When K2ZnSb4 in I-42d (element: Sb) is calculated with GGA-PBE, the electric field gradient Vzz at the Sb site is -31.92 10²¹ V/m², the Sb quadrupolar asymmetry parameter ηQ is 0.63, the nuclear quadrupole coupling constant (NQCC) of ¹²¹Sb is 419.16 MHz and the highest zero-field quadrupole resonance frequency of antimony-121 is 117.83 MHz.
We ran GGA-PBEsol on SrSbH in P4/nmm (element: Sb) and found that its electric field gradient Vzz at the Sb site is -40.78 10²¹ V/m², its Sb quadrupolar asymmetry parameter ηQ is 0.00, its nuclear quadrupole coupling constant (NQCC) of ¹²¹Sb is 535.5 MHz and its highest zero-field quadrupole resonance frequency of antimony-121 is 160.6 MHz.